Calculated properties

Sc4RhZn2In (space group R-3m) | r2SCAN meta-GGA | volume: 18.9 Å³/atom
NiInHfS3 (space group P-1, triclinic) | HSE06 hybrid DFT | sizes of the largest moments within atomic spheres (Ni): 0.90 μB
Ca3MgPd3 (space group Cmcm, orthorhombic) | r2SCAN meta-GGA | unscreened plasma energy of free electrons: 3.73 eV | least unscreened plasma energy over polarisations: 3.56 eV | lowest plasmon: 9.07 eV | plasmonic quality −ε1/ε2 at 633 nm: 0.90 | sunlight absorbed by an opaque piece: 36 % | daylight through a 10 nm film: 49 %
K3UCl7 (space group Cm) | r2SCAN+U | nearest neighbours (U–Cl): 2.65 Å | nearest neighbours (K–Cl): 3.03 Å
Rb2BeVS4 (space group Fddd, orthorhombic) | r2SCAN+rVV10 | site moments (V): 0.94 μB
Ca2LaAl (space group P4mm, tetragonal) | r2SCAN meta-GGA | nearest neighbours (La–Al): 3.24 Å | nearest neighbours (Ca–Al): 3.25 Å | nearest neighbours (Ca–Ca): 3.73 Å
Eu2GeS4 (space group P2_1, monoclinic) | r2SCAN meta-GGA | electrons per atom (filled shells, Eu 5d): 1.3 | electrons per atom (filled shells, Eu 4f): 6.9 | band centre from the valence band top (filled shells, Eu 4f): -0.20 eV | electrons per atom (filled shells, Ge 4s): 1.1 | band centre from the valence band top (filled shells, Ge 4s): -11.85 eV | electrons per atom (filled shells, Ge 4p): 2.2
Co3B (space group Cmcm, orthorhombic) | r2SCAN meta-GGA | width of hyperbolic range: 0.00 eV | mean interband ε2 from 800 to 2500 nm: 40
KZnScS3 (space group Cmcm, orthorhombic) | r2SCAN meta-GGA | band centre from the valence band top (filled shells, S 3p): -1.99 eV
LaNi6In6 (space group Immm, orthorhombic) | r2SCAN meta-GGA | volume: 16.9 Å³/atom
C10H8CuN10 (space group P2_1/c, monoclinic) | HSE06 hybrid DFT | calculated band gap: 3.58 eV
Cs2PaCl6 (space group Fm-3m) | r2SCAN+rVV10 | other spins edge below the valence band top: 3.23 eV | other spins edge above the conduction band bottom: 0.41 eV
K3SbI6 (space group P2_1/c, monoclinic) | r2SCAN+rVV10 | band centre from the valence band top (filled shells, I 5p): -1.21 eV
BaSr3Co4O12 (space group P1) | r2SCAN+U | gap slope with pressure: -14.1 meV/GPa | calculated gap slope with log volume: 1.22 eV | calculated least direct gap slope with log volume: 1.19 eV | log moment slope with log volume: 0.62 | hydrostatic bulk modulus: 86.8 GPa
C (space group Fd-3m) | r2SCAN meta-GGA | bulk modulus: 451 GPa; vs measured: bulk modulus 442 GPa (diamond)
ScZn11Ge (space group C2/m, monoclinic) | r2SCAN meta-GGA | absorption of a small sphere in water (400 to 700 nm): 7.6 μm²/μm³ | absorption of a small sphere in water (700 to 1350 nm): 2.9 μm²/μm³
AcCuGa6 (space group P4/mmm) | r2SCAN meta-GGA | plasma frequency: 4.61 eV | rms Fermi velocity: 8.53 ×10⁵ m/s | resistivity times mean free path: 21.2 ×10⁻¹⁶ Ω m² | lowest plasma frequency: 3.61 eV | highest plasma frequency: 5.04 eV | resistivity times mean free path along best axis: 18.3 ×10⁻¹⁶ Ω m²
MnAsO4 (space group P2_1/c, monoclinic) | r2SCAN+U | net magnetic moment: 0.67 μB/atom
CoNi2Pt (space group Pmm2, orthorhombic) | r2SCAN meta-GGA | mean interband ε2 from 800 to 2500 nm: 51
ScZrIr2Ga4 (space group Amm2, orthorhombic) | r2SCAN meta-GGA | permittivity at 633 nm (ε1): -2.2 | permittivity at 633 nm (ε2): 18
ZrCoIrSn (space group F-43m, cubic) | r2SCAN meta-GGA | nearest neighbours (Co–Sn): 2.79 Å | nearest neighbours (Zr–Co): 2.79 Å | nearest neighbours (Zr–Ir): 2.79 Å
La5PdBi2 (space group Pnma, orthorhombic) | r2SCAN+rVV10 | formation energy: -0.89 eV/atom
CoAl3 (space group Pnma, orthorhombic) | r2SCAN meta-GGA | field gradient Vzz (Co): -2.71 ×10²¹ V/m² | field gradient's asymmetry (Co): 0.32 | quadrupole coupling size (Co): 27.5 MHz | highest NQR line (Co): 5.84 MHz
Mg2Rh5GeB2 (space group P4/mbm, tetragonal) | r2SCAN meta-GGA | elastic constant (C11): 331 GPa | elastic constant (C12): 152 GPa | elastic constant (C13): 123 GPa | elastic constant (C33): 415 GPa | elastic constant (C44): 87.9 GPa | elastic constant (C66): 99.9 GPa
As2OS2 (space group P1, triclinic) | r2SCAN+rVV10 | nearest neighbours (As–O): 1.79 Å | nearest neighbours (As–S): 2.27 Å
Ti2Ni9Pt (space group P4/mmm) | r2SCAN meta-GGA | magnetisation: 0.12 T | spin polarisation at Fermi level: -59 %
C21H44LiN3Si2 (space group P1, triclinic) | r2SCAN+rVV10 | elastic constant (C45): 1.3 GPa | elastic constant (C46): 0.0 GPa | elastic constant (C56): 0.5 GPa
YScPdAu (space group F-43m, cubic) | r2SCAN meta-GGA | interband ε2 (3 eV): 3.8 | interband ε2 (5 eV): 9.3
Eu3P3N7 (space group P2/c, monoclinic) | r2SCAN meta-GGA | volume: 13.2 Å³/atom
Dy3(SeO3)4F (space group P6_3mc, hexagonal) | r2SCAN meta-GGA | electrons per atom (filled shells, F 2p): 5.6 | band centre from the valence band top (filled shells, F 2p): -3.84 eV
VCrGaC (space group P-6m2, hexagonal) | r2SCAN meta-GGA | formation energy: -0.34 eV/atom
LaBr2Cl (space group P21/m) | r2SCAN+rVV10 | elastic constant (C44): 27.3 GPa | elastic constant (C55): 14.1 GPa | elastic constant (C66): 26.7 GPa | elastic constant (C15): 1.8 GPa | elastic constant (C25): 2.0 GPa | elastic constant (C35): 2.0 GPa